First-principles data

Bi2Pt3 (R-3m)
functional: PBEsol
logarithmic mean energy of the phonons that couple: 8.3 meV
product of λ and the phonons' mean square energy: 37 meV²

Ga2IrLi (Fm-3m)
functional: PBEsol
logarithmic mean energy of the phonons that couple: 9.3 meV
London penetration depth without defects: 36 nm
coherence length without defects: 171 nm
spread of the superconducting gap over the Fermi surface: 35 %
product of λ and the phonons' mean square energy: 165 meV²
thermodynamic critical field at 0 K: 41 mT

Ta3GaB4 (P-6m2)
functional: PBEsol
logarithmic mean energy of the phonons that couple: 26.8 meV
London penetration depth without defects: 39 nm
coherence length without defects: 1565 nm
product of λ and the phonons' mean square energy: 822 meV²

NaSrHg2Sn2 (P-6m2)
functional: PBEsol
logarithmic mean energy of the phonons that couple: 4.9 meV
London penetration depth without defects: 64 nm
coherence length without defects: 190 nm
spread of the superconducting gap over the Fermi surface: 104 %
product of λ and the phonons' mean square energy: 49 meV²

SnThSe (P4/nmm)
functional: PBEsol
logarithmic mean energy of the phonons that couple: 13.5 meV
product of λ and the phonons' mean square energy: 43 meV²

TcHfSb (I4/mmm)
functional: PBEsol
logarithmic mean energy of the phonons that couple: 15.2 meV
London penetration depth without defects: 71 nm
coherence length without defects: 1527 nm
product of λ and the phonons' mean square energy: 132 meV²

BeRhLiGe (F-43m)
functional: PBEsol
logarithmic mean energy of the phonons that couple: 9.5 meV
London penetration depth without defects: 41 nm
coherence length without defects: 38 nm
spread of the superconducting gap over the Fermi surface: 19 %
product of λ and the phonons' mean square energy: 459 meV²

RhCaH3 (Pm-3m)
functional: r2SCAN
logarithmic mean energy of the phonons that couple: 74.1 meV
product of λ and the phonons' mean square energy in r2SCAN: 1984 meV²

Tl2YSr (Fm-3m)
functional: PBEsol
logarithmic mean energy of the phonons that couple: 7.2 meV
London penetration depth without defects: 48 nm
coherence length without defects: 1070 nm
product of λ and the phonons' mean square energy: 41 meV²

Rh2BaGe2 (I4/mmm)
functional: PBEsol
logarithmic mean energy of the phonons that couple: 13.1 meV
product of λ and the phonons' mean square energy: 51 meV²

Mg2Y (Fd-3m)
functional: PBEsol
logarithmic mean energy of the phonons that couple: 11.9 meV
London penetration depth without defects: 68 nm
coherence length without defects: 356 nm
product of λ and the phonons' mean square energy: 112 meV²

Sn2Ru (Fm-3m)
functional: PBEsol
logarithmic mean energy of the phonons that couple: 8.8 meV
London penetration depth without defects: 51 nm
coherence length without defects: 38 nm
spread of the superconducting gap over the Fermi surface: 27 %
product of λ and the phonons' mean square energy: 155 meV²

InNi2La2 (Cmmm)
functional: PBEsol
logarithmic mean energy of the phonons that couple: 9.3 meV
London penetration depth without defects: 65 nm
coherence length without defects: 329 nm
spread of the superconducting gap over the Fermi surface: 51 %
product of λ and the phonons' mean square energy: 69 meV²

PtSrAs (I4_1md)
functional: PBEsol
logarithmic mean energy of the phonons that couple: 11.2 meV
London penetration depth without defects: 67 nm
coherence length without defects: 1031 nm
product of λ and the phonons' mean square energy: 84 meV²

TiS (P63/mmc)
functional: PBEsol
logarithmic mean energy of the phonons that couple: 24.1 meV
London penetration depth without defects: 70 nm
coherence length without defects: 374 nm
product of λ and the phonons' mean square energy: 370 meV²

ReLaSi2 (Cmcm)
functional: PBEsol
logarithmic mean energy of the phonons that couple: 13.0 meV
London penetration depth without defects: 62 nm
coherence length without defects: 812 nm
product of λ and the phonons' mean square energy: 179 meV²